{"compound": "monoclinic CdMgPN3", "space_group": "No. 4", "method": "HSEsol", "magnetic moment [μB per atom]": 0.0}
{"compound": "CsRbIn2I6", "space_group": "Fm-3m", "method": "r2SCAN+rVV10", "magnetic moment [μB per atom]": 0.0}